DFT results

amorphous phase of SrTiO3, reaction Sr-O + H2 → Sr-H + H-O of one molecule with one Sr-O bond, for one 2.54 Å bond chosen for a low-energy transition state, attacked Sr bonded to 7 O, leaving O bonded to 1 Ti and 3 Sr at 100°, 104° and 146° to that bond by rev-vdW-DF2 on r2SCAN+rVV10 geometries (remark: the same calculation in r2SCAN+rVV10 missed its lab check on reaction energies; a learned potential made the glass; other bonds change too; the search is unsure in glasses with a metal; reducing the cations instead may be far more favourable; the attacked bond doesn't fully break) -> E(product) − E(empty glass) − E(free molecule) 0.36 eV
reaction HfHCpCl2* → HfHCl2* + (Cp)* on Hf/N-terminated HfN(100) by optB88-vdW//rev-vdW-DF2 (remark: this method puts whole depositions too far uphill) -> reaction energy with each species adsorbed separately 0.68 eV
a-SiO2 at a surface coverage of 4.1 OH/nm², reaction O-H* + O-Mg(OH)* → (O)2Mg* + H2O (condensation; following O-H* + MgCp2 → O-Mg(C5H5)* + CpH and then O-Mg(C5H5)* + H2O → O-Mg(OH)* + CpH; the grafted Mg is bonded to one O and two OH of the surface), 1.45 nm² surface cell by r2SCAN+rVV10 (remark: not checked against measurements; one patch of a glass that a learned potential made; the starting surface has a lower form) -> reaction energy to the separated products 0.99 eV, reaction energy to the adsorbed products, before desorption -0.12 eV, energy required to desorb the gaseous product 1.12 eV
surface reaction Al(CH2CHCH2)(C2H5)_ads → Al(C2H5)_ads + CH2CHCH2_ads on NiAl(100), Al termination by rev-vdW-DF2 (remark: this method puts whole depositions too far uphill) -> reaction energy with each species adsorbed separately -0.74 eV
CH(ads) → C(ads) + H(ads) on Ir(111) covered with 3.9 N atoms nm⁻², 1.03 nm² surface supercell by rev-vdW-DF2 (remark: not checked against measurements) -> reaction energy with each species adsorbed separately 0.73 eV
surface step AlH3* + CuCl* → AlH3Cl* + Cu* on the Al/Cu-terminated (101) surface of θ-CuAl2 by RPBE//rev-vdW-DF2 (remark: this method puts whole depositions too far uphill) -> reaction energy with each species adsorbed separately 0.01 eV
Cl-terminated Si(100)-(2×1) (one Cl per dimer atom), etch step (*Ge)(*Si)SiCl2 + Cl(g) → (*Ge)SiCl3 + *Si• (Cl• breaking the Si-Si back bond; once the site has reacted with 1 Cl2; Ge in place of one of the site's Si neighbours), 1.18 nm² supercell by r2SCAN+rVV10 (remark: not checked against measurements; includes the strain of a crowded layer; other bonds change too; without the halogen atom's spin-orbit coupling) -> energy change on forming the product from the separated reactants -2.05 eV
reaction cod* → cyclo[CH2CH2CHCHCH2CHCHCH]* + H* on Al/Cu-terminated η2-CuAl(001) (axes b < c < a), cod: 1,5-cyclooctadiene by r2SCAN+rVV10//rev-vdW-DF2 (remark: not checked against measurements) -> reaction energy with each species adsorbed separately 0.30 eV
Ru(10-10) with a terrace F density of 1.1 per nm², etch step *RuO + *F → RuOF(g) (the Ru is an adatom, and takes F from the terrace), surface unit cell of 0.92 nm² by rev-vdW-DF2//r2SCAN+rVV10 (remark: not checked against measurements; its electronic state is in doubt; r2SCAN+rVV10's magnetism here may be an artefact; the open-shell product is less sure) -> reaction energy including product desorption 6.00 eV, desorption energy of the gas-phase product from its most stable adsorbed configuration found 6.36 eV
clean w-ZnO(10-10), reaction InMe2* → InMe* + Me* (further dissociation; following InMe3 → InMe2* + Me*; the grafted In is bonded to two O of the surface), surface cell area 1.34 nm² by RPBE//r2SCAN+rVV10 (remark: not checked against measurements) -> energy of reaction 0.33 eV, ΔEr (product at best site found) 0.40 eV
the reaction Al(MeCp)Cl* → AlCl* + (MeCp)* on Al-terminated D023-ZrAl3(110) by optB88-vdW//rev-vdW-DF2 (remark: this method puts whole depositions too far uphill) -> reaction energy with each species adsorbed separately 0.26 eV
amorphous phase of La2O3, reaction La-O + CH3OH → La-OCH3 + H-O of one molecule with one La-O bond, a single bond of length 2.36 Å selected for low TS energy, target La bound to 6 O, departing O bound to 4 La at 98°, 102° and 103° from the bond by r2SCAN on r2SCAN+rVV10 geometries (remark: the same calculation in r2SCAN+rVV10 missed its lab check on reaction energies; a learned potential made the glass; other bonds change too; the search is unsure in glasses with a metal; the molecule falls apart with no barrier; the attacked bond doesn't fully break) -> E(product) − E(empty glass) − E(free molecule) -0.53 eV
amorphous phase of MgSiO3, reaction Mg-O + HCl → Mg-Cl + H-O of one molecule with one Mg-O bond, mean value for 3 representative bonds by r2SCAN on r2SCAN+rVV10 geometries (remark: the same calculation in r2SCAN+rVV10 missed its lab check on reaction energies; a learned potential made the glass; the search is unsure in glasses with a metal; many such bonds gave no path; includes a settling of the glass itself; at some sites it includes a lasting rearrangement of the glass; at some sites it includes a settling of the glass itself) -> E(product) − E(empty glass) − E(free molecule) 0.55 eV
amorphous La2Hf2O7, reaction La-O + H2O → La-OH + H-O of one molecule with one La-O bond, at one 2.42 Å bond picked for a low transition state, with the attacked La bonded to 6 O, and the leaving O to 1 Hf and 2 La at angles of 104° and 131° to the bond by r2SCAN+rVV10 (remark: this method missed its lab check on reaction energies; a learned potential made the glass; other bonds change too; the search is unsure in glasses with a metal; the attacked bond doesn't fully break; the energy may include a settling of the glass) -> E(product) − E(empty glass) − E(free molecule) -1.33 eV
elementary step SiCl4* → SiCl3* + Cl* on the Cl-precovered (5.2 per nm²) Si-terminated NiSi2(111) surface, 1.15 nm² surface supercell by optB88-vdW//rev-vdW-DF2 (remark: not checked against measurements) -> reaction energy with each species adsorbed separately -0.20 eV
the reaction Ni(tmeda)Cl* → Ni(tmeda)* + Cl* on Al-terminated Ni2Al3(10-11), tmeda: tetramethylethylenediamine by r2SCAN+rVV10//rev-vdW-DF2 (remark: this method puts whole depositions too far uphill) -> reaction energy with each species adsorbed separately 0.20 eV
clean Si0.5Ge0.5(001)-2×1, strained to the lattice of Si (−2.0%), reaction BH3(g) → BH2* + H* (dissociative adsorption; BH2 goes to the Ge atom and H to the Si atom) at the two atoms of one dimer (bare Si and bare Ge), 2.36 nm² cell by rev-vdW-DF2//r2SCAN+rVV10 (remark: not checked against measurements; one random arrangement of the alloy; other bonds change too) -> E(product) − E(separated reactants) -1.60 eV
AlH(CH3)2F(ads) → AlH(CH3)2(ads) + F(ads) on RuAl(110) with mixed Al/Ru termination by r2SCAN+rVV10//rev-vdW-DF2 (remark: this method puts whole depositions too far uphill; the slab's lower magnetic state isn't used) -> reaction energy with each species adsorbed separately 0.05 eV
cyclo[CH(SiI3)CHCHCHCH](ads) → Cp(ads) + SiI3(ads) on NiSi(010) with Ni/Si termination (b < a < c setting) by optB88-vdW//rev-vdW-DF2 (remark: not checked against measurements; an adsorbate has partly split) -> reaction energy with each species adsorbed separately -1.03 eV
anatase TiO2(001) surface hydroxylated with 4.7 singly coordinated (terminal) OH per nm², reaction O-H* + O-Ti(OMe)3* → (O)2Ti(OMe)2* + MeOH (later ligand exchange; following O-H* + Ti(OMe)4 → O-Ti(OMe)3* + MeOH; the grafted Ti is bonded to one O and one OH of the surface), surface cell area 1.28 nm² by rev-vdW-DF2//r2SCAN+rVV10 (remark: not checked against measurements; may be largely strain; other bonds change too) -> ΔE_rxn (separated products) 1.10 eV, ΔE_des of the gaseous product 0.44 eV
reaction Ti(N(CH3)2)2(Cp)* → Ti(N(CH3)2)(Cp)* + N(CH3)2* on Si/Ti-terminated C54-TiSi2(131) (axes a < b < c) by RPBE//rev-vdW-DF2 (remark: this method puts whole depositions too far uphill) -> reaction energy with each species adsorbed separately -0.86 eV
the reaction Si3H8* → SiH3SiHSiH3* + H* on Si-terminated TaSi2(10-12) precovered with 6.5 I per nm², 1.53 nm² cell by RPBE//rev-vdW-DF2 (remark: not checked against measurements; the surface itself rearranges; an adsorbed state may be short-lived; it may split as it lands; the layer rearranges into a higher form than its reference, and a lower one may exist; an adsorbate has partly split; the search may have missed a lower arrangement of the layer) -> reaction energy with each species adsorbed separately 2.05 eV
reaction Ti(CH3)2(Cp)* → Ti(CH3)2* + (Cp)* on Si/Ti-terminated Ti5Si3(0001) by optB88-vdW//rev-vdW-DF2 (remark: this method puts whole depositions too far uphill; the program warned about an electronic state) -> reaction energy with each species adsorbed separately -0.04 eV
the reaction RhO(Cp)* → Rh(Cp)* + O* on Rh(100) by r2SCAN+rVV10//rev-vdW-DF2 (remark: this method puts whole depositions too far uphill; a bond is so stretched that an adsorbate may be little more than its pieces) -> reaction energy with each species adsorbed separately 0.06 eV
β-Si3N4(0001) terminated with 6.0 NH2/nm² and 6.0 NH/nm², etch step (*N)SiF3 + HCl(g) + H2O(g) → *NH + H2O(g) + SiClF3(g) (HCl breaking the last Si-N back bond, with H2O as the proton's relay; once the site has reacted with 2 HF; the site also has a dative bond), surface unit cell of 1.50 nm² by rev-vdW-DF2//r2SCAN+rVV10 (remark: not checked against measurements; other bonds change too; the by-product is still bonded; the reference surface relaxed to a lower form) -> energy of reaction from the isolated reactants to the adsorbed products, without desorption -1.22 eV, energy to desorb both gaseous products 1.15 eV
amorphous phase of TeO2, reaction Te-O + H2O → Te-OH + H-O of one molecule with one Te-O bond, mean value for 3 representative bonds by rev-vdW-DF2 on r2SCAN+rVV10 geometries (remark: the same calculation in r2SCAN+rVV10 missed its lab check on reaction energies; a learned potential made the glass; many such bonds gave no path; at some sites the attacked bond doesn't fully break) -> E(product) − E(empty glass) − E(free molecule) 0.27 eV
the reaction SiF3N(CH3)2* → SiF2N(CH3)2* + F* on Co/Si-terminated CoSi2(110) by r2SCAN+rVV10//rev-vdW-DF2 (remark: not checked against measurements) -> reaction energy with each species adsorbed separately -0.60 eV
α-Al2O3(0001), chlorinated, 5.1 terminal Cl plus 5.1 bridging OH per nm², reaction O-H* + ZrCp(NMe2)3 → O-Zr(C5H5)(NMe2)2* + HNMe2 (first ligand exchange), surface cell area 1.37 nm² by ωB97M-V//r2SCAN+rVV10 (remark: not checked against measurements) -> energy of reaction from isolated reactants to adsorbed products, before any product desorbs 1.14 eV
decomposition of CH2NH* to CH2N* and H* on the Sc/Si-terminated (010) surface of ScSi indexed with c < a < b by r2SCAN+rVV10//rev-vdW-DF2 (remark: not checked against measurements) -> reaction energy with each species adsorbed separately -0.15 eV
CH2CHCH* + O* → CHCHCH* + OH* step on the (111) surface of Pt by RPBE//rev-vdW-DF2 (remark: not checked against measurements) -> reaction energy with each species adsorbed separately 0.16 eV
amorphous phase of GeS2, reaction S-S + H2O → S-OH + H-S of one molecule with one S-S bond, bond length 2.05 Å at one typical site, S under attack bonded to 1 S and 1 Ge, leaving S to 1 S and 1 Ge, inclined 101° to the bond by r2SCAN on r2SCAN+rVV10 geometries (remark: the same calculation in r2SCAN+rVV10 missed its lab check on reaction energies; a learned potential made the glass) -> E(product) − E(empty glass) − E(free molecule) 0.88 eV
H-terminated 4H-SiC(0001) (one H per surface Si atom), etch step (*C)3Si• + Br2(g) → (*C)3SiBr + Br(g) (the dangling bond taking Br from Br2), 0.98 nm² supercell by HSE06-D3(BJ)//r2SCAN+rVV10 (remark: not checked against measurements; on the hexagonally stacked one of this polytype's two terraces; without the halogen atom's spin-orbit coupling) -> E_rxn (non-interacting products minus non-interacting reactants) -2.12 eV, ΔE_rxn from isolated reactants to adsorbed products (before desorption) -2.47 eV